- InGaZnO4 (amorphous, low density, 5.24 g/cm³), O atom (bonded to 2 In, 1 Ga and 1 Zn at 1.85 to 2.37 Å), defect-free, melt-quenched sample 7: LAK on r2SCAN geometries (remark: such values missed their lab check; a learned potential made the glass) ¹⁷O C_Q 2.63 MHz